DFT results

1. gaseous SnH2(NH2)2⁻, doublet, anion of: diamidodihydridotin: ωB97X-D3(BJ) (remark: the ion is at best metastable) largest H–Sn–N bond angle 163 degrees, N–Sn–N valence angle 86 degrees
2. gaseous SnH3(NH2), name: amidotrihydridotin: ωB97X-D3(BJ) largest H–Sn–N bond angle 113 degrees
3. gaseous SnH3(NHMe)⁻, doublet, anion of: trihydrido(methylamido)tin: ωB97X-D3(BJ) (remark: the ion is at best metastable) largest H–Sn–N bond angle 166 degrees